formula, space group, system, functional, remark, result
ZnBe2Te3, Cc, -, r2SCAN's bands fitted to HSE06's (with spin-orbit coupling), -, "electronic band gap used (HSE06 hybrid functional, spin-orbit effects included) 2.44 eV"
PbS₃, P2₁/m, "wavelength: 400, thickness: 2500, diameter: 30, bias: 5, gap: HSE06, bands: semilocal", "a photodiode's simulation (drift-diffusion, with HSE06's gap and AMSET on r2SCAN's bands)", -, photodiode cut-off frequency 0.70 GHz; QE (λ = 400 nm) 100 %; η × f_3dB 0.70 GHz; J_sat 97.5 A/cm²
IrMg₆, Cmcm, (111) facet, r2SCAN, -, surface energy σ 0.93 J/m²
Ti₂Sc₂O₇, P1̄, -, r2SCANh, -, calculated E_gap 4.12 eV
orthorhombic CuSrO₂, -, -, "Meep, on r2SCAN with the gap of HSE06", -, ER of the wire-grid polarizer (WGP) at 248 nm 8.4 dB; 248 nm transmittance as a wire-grid polarizer 46 %
Gd₂Te₃, Pnma, -, HSE06, -, calculated direct gap Eg^dir 0.54 eV
CdMg₂Se₃, Cc, -, r2SCAN+rVV10, -, highest principal lattice thermal conductivity (LTC) at 300 K from an r2SCAN phonon BTE calculation 5.81 W/(m K)
VInO₄-V, -, -, the Bethe-Salpeter equation for an X-ray absorption spectrum (on r2SCAN's bands), at one of O's 2 sites, BSE absorption cross-section at the first O K-edge peak 2.21 Mb